Computed values

Task: estimate the r2SCAN+rVV10 result for orthorhombic BaLa<sub>2</sub>Sn<sub>2</sub>Se [Pmmn].
Answer: bulk modulus B<sub>0</sub> 53 GPa

Task: estimate the DFT (r2SCAN) result for Sc6Ti20WC26 [R-3m].
Answer: bulk modulus B<sub>0</sub> 232 GPa

Q: What does r2SCAN+U give for NdCuO3 [Pnma]?
A: The bulk modulus B<sub>0</sub> is 119 GPa.

Task: estimate the DFT (r2SCAN) result for orthorhombic Mo<sub>3</sub>C<sub>2</sub> [Pnma].
Answer: bulk modulus B<sub>0</sub> 330 GPa

Task: estimate the r2SCAN+rVV10 result for Sn2W8Se11S12 [P-3].
Answer: bulk modulus B<sub>0</sub> 46 GPa

Q: What does DFT (r2SCAN) give for orthorhombic Hf<sub>3</sub>GeSi<sub>5</sub> [Cmcm]?
A: The bulk modulus B<sub>0</sub> is 133 GPa.

Task: estimate the DFT (PBEsol) result for tetragonal Sr<sub>15</sub>Ti<sub>16</sub>N<sub>32</sub> [P4mm].
Answer: bulk modulus B<sub>0</sub> 126 GPa

Q: What does DFT (r2SCAN) give for rhombohedral RbSc<sub>2</sub>Hf<sub>4</sub>TiN<sub>8</sub> [R-3m]?
A: The bulk modulus B<sub>0</sub> is 194 GPa.

Q: What does DFT (r2SCAN) give for tetragonal ZrTa<sub>2</sub>N [P4/nmm]?
A: The bulk modulus B<sub>0</sub> is 216 GPa.

Q: What does DFT (r2SCAN) give for hexagonal NaLi<sub>4</sub>Ti<sub>10</sub>B<sub>24</sub> [P6/mmm]?
A: The bulk modulus B<sub>0</sub> is 81 GPa.

Task: estimate the r2SCAN+rVV10 result for Ag2HgSnSeS3 [No. 8].
Answer: bulk modulus B<sub>0</sub> 51 GPa

Q: What does r2SCAN+U give for triclinic BiNiO<sub>3</sub> [P-1]?
A: The bulk modulus B<sub>0</sub> is 126 GPa.

Task: estimate the DFT (r2SCAN) result for rhombohedral Gd<sub>3</sub>ErTi<sub>4</sub>O<sub>14</sub> [R-3m].
Answer: bulk modulus B<sub>0</sub> 204 GPa

Task: estimate the r2SCAN+rVV10 result for HoSbO4 [P-1].
Answer: bulk modulus B<sub>0</sub> 169 GPa

Task: estimate the DFT (r2SCAN) result for Al3W8N16 [R-3m].
Answer: bulk modulus B<sub>0</sub> 326 GPa

Task: estimate the r2SCAN+rVV10 result for tetragonal Ba<sub>4</sub>NiSe<sub>3</sub> [I4/mmm].
Answer: bulk modulus B<sub>0</sub> 37 GPa